DFT results

Within TASK, V_Si near the fully strained Si₀.₇₅Ge₀.₂₅/Si(001) heterointerface (0.7 Å into the Si from interface 1, at a site bonded to 4 Si) (remark: one site in one model; a nearby site is lower; a lower state of another sort isn't counted; the same calculation in HSE06 missed its lab check) is found to have a (0/-1) charge transition level above the VBM of Si₀.₇₅Ge₀.₂₅ of 0.36 eV and a (-1/-2) charge transition level above the VBM of Si₀.₇₅Ge₀.₂₅ of 0.34 eV.

Within DFT-HSE06, a Ge dangling bond (backed by two Si and one Ge) near the interface of SiO2 on relaxed Si0.75Ge0.25(001) (0.9 Å into the Si0.75Ge0.25 from interface 1) (remark: one site in one model; this method failed its lab check on Si and SiC) is found to have a (0/-1) charge transition level above the VBM of Si₀.₇₅Ge₀.₂₅ of 0.48 eV, a distance below the Si₀.₇₅Ge₀.₂₅ CBM of the Fermi level at which charge states 0 and -1 have equal formation energy of 0.53 eV, an ε(0/-1) − E_VBM, a-SiO₂ of 4.64 eV and an Ec − E(0/-1), amorphous SiO₂ of 2.83 eV.